DFT results

Q: What does MACE-MPA-0 (machine-learned potential) give for Co6Cu in C2/m?
A: The shear modulus (Hill average) is 93.84 GPa, the Young's modulus (Hill average) is 241.9 GPa, the Poisson's ratio (Hill average) is 0.289, the longitudinal speed of sound in a polycrystal is 5.945 km/s, the transverse speed of sound in a polycrystal is 3.239 km/s and the elastic Debye temperature is 482.7 K.

Task: estimate the MACE-MPA-0 (machine-learned potential) result for AsMn8P2Sb5 in Cm (remark: doubtful).
Answer: shear modulus (Hill average) 39.28 GPa, Young's modulus (Hill average) 97.45 GPa, highest zone-centre vibration of the computed cell 251.5 cm⁻¹, energy of mixing from Mn4PAs3 and Mn4PSb3 in the Pm structure 34.20 meV/atom, Poisson's ratio (Hill average) 0.240 and longitudinal speed of sound in a polycrystal 4.065 km/s

Task: estimate the PET-MAD-S 1.6 (machine-learned potential) result for CsRbBr2F2 in I4mm.
Answer: shear modulus (Hill average) 8.25 GPa, Young's modulus (Hill average) 21.90 GPa, elastic constant C11 29.07 GPa, elastic constant C12 13.90 GPa, elastic constant C13 13.09 GPa and elastic constant C33 60.04 GPa

Q: What does PET-OMAD-S (machine-learned potential) give for Ba2SiSnZn2 in P-6m2?
A: The shear modulus (Hill average) is 27.16 GPa, the Young's modulus (Hill average) is 66.66 GPa, the elastic constant C11 is 87.91 GPa, the elastic constant C12 is 25.08 GPa, the elastic constant C13 is 23.73 GPa and the elastic constant C33 is 54.69 GPa.

Q: What does CHGNet 0.3.0 (machine-learned potential) give for H4K3Na in Pm-3m?
A: The shear modulus (Hill average) is 2.57 GPa, the Young's modulus (Hill average) is 7.24 GPa, the Poisson's ratio (Hill average) is 0.406, the longitudinal speed of sound in a polycrystal is 3.414 km/s, the transverse speed of sound in a polycrystal is 1.357 km/s and the elastic Debye temperature is 164.8 K.

Q: What does PET-OMat-S (machine-learned potential) give for Fe4S4Se3Te in Cm?
A: The shear modulus (Hill average) is 86.84 GPa, the Young's modulus (Hill average) is 212.8 GPa, the highest zone-centre vibration of the computed cell is 399.6 cm⁻¹, the energy of mixing from FeSeS and FeTeS in the P2/m structure is 16.52 meV/atom, the Poisson's ratio (Hill average) is 0.225 and the longitudinal speed of sound in a polycrystal is 6.273 km/s.

Q: What does PET-MAD-S 1.6 (machine-learned potential) give for CdSn3Se4 in P4/mmm?
A: The shear modulus (Hill average) is 24.50 GPa, the Young's modulus (Hill average) is 63.64 GPa, the elastic constant C11 is 84.38 GPa, the elastic constant C12 is 48.41 GPa, the elastic constant C13 is 23.35 GPa and the elastic constant C33 is 115.7 GPa.

Task: estimate the MACE-MPA-0 (machine-learned potential) result for GeSe8Si2Sn in C2.
Answer: shear modulus (Hill average) 11.09 GPa, Young's modulus (Hill average) 27.53 GPa, highest zone-centre vibration of the computed cell 391.5 cm⁻¹, energy of mixing from SnGe3Se8 and SnSi3Se8 in the C2 structure -5.949 meV/atom, Poisson's ratio (Hill average) 0.241 and longitudinal speed of sound in a polycrystal 2.799 km/s

Q: What does PET-OMat-S (machine-learned potential) give for Zr4Ti2NbBi in Amm2?
A: The shear modulus (Hill average) is 17.45 GPa, the Young's modulus (Hill average) is 49.28 GPa, the highest zone-centre vibration of the computed cell is 214.7 cm⁻¹, the energy of mixing from Ti6NbBi and Zr6NbBi in the Amm2 structure is 13.38 meV/atom, the Poisson's ratio (Hill average) is 0.412 and the longitudinal speed of sound in a polycrystal is 3.970 km/s.

Q: What does PET-OMat-S (machine-learned potential) give for Ga2LuNi in Cmcm?
A: The shear modulus (Hill average) is 50.91 GPa, the Young's modulus (Hill average) is 129.8 GPa, the Poisson's ratio (Hill average) is 0.275, the longitudinal speed of sound in a polycrystal is 4.199 km/s, the transverse speed of sound in a polycrystal is 2.339 km/s and the elastic Debye temperature is 303.7 K.

Task: estimate the SevenNet-l3i5 (machine-learned potential) result for KAlS2 in C2/c.
Answer: shear modulus (Hill average) 8.64 GPa, Young's modulus (Hill average) 21.96 GPa, Poisson's ratio (Hill average) 0.271, longitudinal speed of sound in a polycrystal 3.776 km/s, transverse speed of sound in a polycrystal 2.116 km/s and elastic Debye temperature 230.9 K

Q: What does PET-OMat-S (machine-learned potential) give for C2Mn3 in R-3c?
A: The shear modulus (Hill average) is 90.74 GPa, the Young's modulus (Hill average) is 235.3 GPa, the elastic constant C11 is 286.3 GPa, the elastic constant C12 is 115.1 GPa, the elastic constant C13 is 155.0 GPa and the elastic constant C33 is 324.0 GPa.